DFT results

1. Cs3TlMo2O8 [#164], gap: HSE06, wavelength: 589, thickness: 500: r2SCAN with independent particles and HSE06's gap, where absorption reaches 1 per μm (remark: by direct transitions alone, 0.08 eV above the indirect gap) photon energy at which absorption reaches 1 per μm 5.73 eV
2. Al2Te3 (dialuminum tritelluride) [#9], gap: HSE06, wavelength: 589, thickness: 500: r2SCAN+rVV10 with independent particles and HSE06's gap, where absorption reaches 1 per μm (remark: by direct transitions alone, 0.25 eV above the indirect gap) photon energy at which absorption reaches 1 per μm 2.33 eV